DFT results

compound & symmetry & system & functional & result \\
\hline
PdNF & P$\bar{1}$ & - & PBEsol & a-axis length 2.973 Å; length of lattice vector b 5.232 Å; cell parameter along the c axis 5.564 Å \\
AgC$_4$N$_3$ & Ima2 & Cu$_{Ag}$ defect, 1/4 substitution & r²SCAN+D3(BJ) & a-axis length 7.762 Å; length of lattice vector b 9.812 Å; cell parameter along the c axis 6.135 Å; mean distance between the dopant and its 3 nearest neighbours 1.877 Å; change in average atomic volume -2.662 % \\
CuAu-ordered CuAlSe2 & P-4m2 & Zn substituting for Cu, 1 in 8 & r²SCAN+D3(BJ) & a-axis length 3.939 Å; cell parameter along the c axis 5.523 Å; mean distance between the dopant and its 8 nearest neighbours 2.683 Å; change in average atomic volume 1.573 % \\
ordered Mg$_{0.2}$Cd$_{0.2}$Zn$_{0.6}$Te & R3m & - & r2SCAN & a-axis length 4.426 Å; cell parameter along the c axis 54.61 Å; density ρ 5.221 g/cm³; mean distance to the closest neighbouring atom 2.680 Å; min. internuclear distance 2.638 Å \\
Ag$_3$MnF$_7$ & Cm & - & PBEsol & a-axis length 8.573 Å; length of lattice vector b 7.096 Å; cell parameter along the c axis 5.922 Å; density ρ 5.608 g/cm³; mean distance to the closest neighbouring atom 1.948 Å; conventional unit cell angle β 122.8 ° \\
CaIn3 & P63/mmc & Hf substituting for Ca, 1 in 6 & r2SCAN & a-axis length 6.676 Å; cell parameter along the c axis 5.208 Å; mean distance between the dopant and its 12 nearest neighbours 3.234 Å; change in average atomic volume -3.026 % \\
Ta$_5$Nb$_2$C$_7$ & R$\bar{3}$m & - & r2SCAN & a-axis length 3.159 Å; cell parameter along the c axis 54.18 Å \\
Zn$_3$V$_2$O$_8$ & Cmce & Ti$_{Zn}$ defect (site 2 of 2), 1/6 substitution & r2SCAN & a-axis length 6.090 Å; length of lattice vector b 11.60 Å; cell parameter along the c axis 8.191 Å; mean distance between the dopant and its 6 nearest neighbours 1.999 Å; change in average atomic volume 0.441 % \\
V$_4$C$_2$Si & Cmcm & Sb$_{Si}$ defect, 1/6 substitution & r2SCAN & a-axis length 3.044 Å; length of lattice vector b 9.833 Å; cell parameter along the c axis 10.37 Å; mean distance between the dopant and its 6 nearest neighbours 2.589 Å; change in average atomic volume 2.075 % \\
Zr$_2$TiAu & P4/mmm & - & r2SCAN & a-axis length 3.148 Å; cell parameter along the c axis 8.085 Å \\
Pd5Si & Cmcm & - & r2SCAN & a-axis length 2.903 Å; length of lattice vector b 15.85 Å; cell parameter along the c axis 7.615 Å \\
AlB2-type ScB$_2$ & - & O$_{B}$ defect, 1/16 substitution & r2SCAN & a-axis length 3.166 Å; cell parameter along the c axis 3.506 Å; mean distance between the dopant and its 3 nearest neighbours 2.071 Å; change in average atomic volume 0.787 % \\
NbW$_3$Se$_6$Te$_2$ & P3m1 & - & r²SCAN+rVV10 & a-axis length 3.399 Å; cell parameter along the c axis 26.57 Å \\
Sc$_4$Ru$_2$PdGa & R$\bar{3}$m & Cu$_{Ru}$ defect, 1/8 substitution & r2SCAN & a-axis length 4.592 Å; cell parameter along the c axis 22.63 Å; mean distance between the dopant and its 8 nearest neighbours 2.835 Å; change in average atomic volume 0.420 % \\
ordered Hf$_{0.5}$Ti$_{0.5}$Te$_2$ & P2/m & Ta$_{Hf}$ defect, 1/4 substitution & r²SCAN+D3(BJ) & a-axis length 6.674 Å; length of lattice vector b 3.841 Å; cell parameter along the c axis 6.654 Å; mean distance between the dopant and its 6 nearest neighbours 2.795 Å; change in average atomic volume -1.635 % \\
SrTaNO$_2$ & P4mm & - & r2SCAN & a-axis length 3.972 Å; cell parameter along the c axis 4.274 Å \\